Calculated properties

Crystal	Space group	Case	Method	Magnetic moment [μB per atom]
(100)-oriented EuAu2Ge2 surface	I4/mmm	8.8 Å thick film	r²SCAN	1.4
(110)-oriented MnFe2CoPt2 surface	P4mm	5.6 Å thick film	rMS-RPBEl	2.1